{"formula": "tetragonal PbTiO3(100)/SrF2(110) junction", "xc": "r2SCAN+rVV10", "work of separation [J/m²]": 1.35, "shortest distance across [Å]": 2.00, "interface dipole [eV]": 0.86}
{"formula": "SiSe2(010) with a ZnIn2Te4(100) overlayer", "xc": "r2SCAN+rVV10 with HSE06 band edges", "valence offset (film less substrate) [eV]": 0.35, "conduction offset (film less substrate) [eV]": -0.86}
{"formula": "Sb(0001) on top of rock salt-type LiCl(001)", "xc": "r2SCAN+rVV10 with HSE06 band edges", "electron barrier [eV]": 4.25}
{"formula": "P4/mcc TaTe4(110) on Pm-3m Fe4N(110)", "xc": "r2SCAN+rVV10", "work of separation [J/m²]": 2.22, "shortest distance across [Å]": 2.62, "contact potential [eV]": -0.02}